formula & space group & case & functional & result \\
\hline
Ba$_{2}$CaMgCd$_{2}$Sb$_{2}$As$_{2}$ & Cm & - & PET-MAD-S 1.6 (machine-learned potential) & wavenumber of the lowest-lying optical phonon at the Brillouin zone centre (negative if imaginary) 54.41 cm⁻¹ \\
CuAu-ordered Ga$_{2}$PAs & - & -1% biaxial strain parallel to (001) & DFT-PBEsol & wavenumber of the lowest-lying optical phonon at the Brillouin zone centre (negative if imaginary) 82.43 cm⁻¹ \\
Si3CSe8 & C2 & - & DFT-PBEsol & wavenumber of the lowest-lying optical phonon at the Brillouin zone centre (negative if imaginary) 32.76 cm⁻¹; ⟨ε$_{∞}$⟩ 5.904; zero-frequency electronic refractive index (directional average) 2.430 \\
calcium tantalum platinum silicide (Ca$_{2}$TaPt$_{4}$Si$_{3}$) & P$\bar{4}$m2 & - & hybrid DFT (HSE06) & wavenumber of the lowest-lying optical phonon at the Brillouin zone centre (negative if imaginary) 62.11 cm⁻¹ \\
Lu$_{3}$PtAu$_{2}$ intermetallic & P4/mmm & - & MACE-MPA-0 (machine-learned potential) & wavenumber of the lowest-lying optical phonon at the Brillouin zone centre (negative if imaginary) 43.10 cm⁻¹ \\
YTa7O19 & P-6c2 & +1% biaxial strain in the (0001) plane & DFT-PBEsol & wavenumber of the lowest-lying optical phonon at the Brillouin zone centre (negative if imaginary) 39.83 cm⁻¹; ⟨ε$_{∞}$⟩ 5.566; zero-frequency electronic refractive index (directional average) 2.359; Δn (n$_{e}$ − n$_{o}$) 0.059 \\
TaRhAl5 & P4/mmm & - & PET-OMAD-S (machine-learned potential) & wavenumber of the lowest-lying optical phonon at the Brillouin zone centre (negative if imaginary) 118.5 cm⁻¹ \\
Mo$_{3}$SiC & Cmcm & - & PET-OMAD-S (machine-learned potential) & wavenumber of the lowest-lying optical phonon at the Brillouin zone centre (negative if imaginary) 85.04 cm⁻¹ \\
Mg$_{2}$Pd$_{2}$TeSeO$_{12}$ & C2 & - & DFT-PBEsol & wavenumber of the lowest-lying optical phonon at the Brillouin zone centre (negative if imaginary) 108.9 cm⁻¹; ⟨ε$_{∞}$⟩ 5.661; zero-frequency electronic refractive index (directional average) 2.379 \\
Fe$_{2}$CoPdNi$_{4}$ intermetallic & P4/mmm & - & DFT (LDA) & wavenumber of the lowest-lying optical phonon at the Brillouin zone centre (negative if imaginary) 143.8 cm⁻¹ \\
CoCu2In4 & R-3m & - & SevenNet-0 (machine-learned potential) & wavenumber of the lowest-lying optical phonon at the Brillouin zone centre (negative if imaginary) 15.91 cm⁻¹ \\
SrNiAl$_{2}$ intermetallic & Cmcm & - & DFT-PBEsol & wavenumber of the lowest-lying optical phonon at the Brillouin zone centre (negative if imaginary) 83.03 cm⁻¹ \\